Calculated properties

According to HSE06+D3, CdS3Si (No. 148) (remark: without LO-TO splitting) has a highest-frequency Γ mode without LO–TO splitting of 472 cm-1.

According to MACE-MPA-0 (machine-learned potential), Al3InP2Sb2 (No. 5) (constrained to the InGa3P2Sb2 lattice) (remark: without LO-TO splitting) has a highest-frequency Γ mode without LO–TO splitting of 387 cm-1.

According to PET-MAD-S 1.6 (machine-learned potential), Rb2Li4PSb (Pmm2) (on the lattice of Cs2Li4PSb) (remark: without LO-TO splitting) has a highest-frequency Γ mode without LO–TO splitting of 437 cm-1.

According to PET-MAD-S 1.6 (machine-learned potential), HfN2Sc2 (No. 166) (remark: without LO-TO splitting) has a highest-frequency Γ mode without LO–TO splitting of 521 cm-1.

According to GGA-PBEsol, InGa5P5Sb (P3m1) (+1.2% biaxial strain in the (0001) plane) (remark: without LO-TO splitting) has a highest-frequency Γ mode without LO–TO splitting of 366 cm-1.

At the r²SCAN+D3(BJ) level, RbCa2Cl5 (Immm) (at 1.5 GPa) (remark: without LO-TO splitting) shows a highest-frequency Γ mode without LO–TO splitting of 286 cm-1.

According to GGA-PBEsol, MgLu2GeO6 (R3) (+2.4% biaxial strain in the (0001) plane, other dimensions held) (remark: without LO-TO splitting) has a highest-frequency Γ mode without LO–TO splitting of 612 cm-1.

According to GGA-PBEsol, CsS4TlY2 (No. 187) (constrained to the CsY2TlSe4 lattice) (remark: without LO-TO splitting) has a highest-frequency Γ mode without LO–TO splitting of 276 cm-1.

According to r²SCAN+rVV10, ordered HfS0.5Se1.5 (No. 2) (constrained to the Ti2SSe3 lattice) (remark: without LO-TO splitting) has a highest-frequency Γ mode without LO–TO splitting of 331 cm-1.

At the rVV10 level, α-SnSe (Pnma) (remark: without LO-TO splitting) shows a highest-frequency Γ mode without LO–TO splitting of 173 cm-1.

According to GGA-PBEsol, AuCuGe2Sc2 (No. 156) (remark: without LO-TO splitting) has a highest-frequency Γ mode without LO–TO splitting of 272 cm-1.

At the PET-OMAD-S (machine-learned potential) level, CuInSn (No. 216) (remark: without LO-TO splitting) shows a highest-frequency Γ mode without LO–TO splitting of 143 cm-1.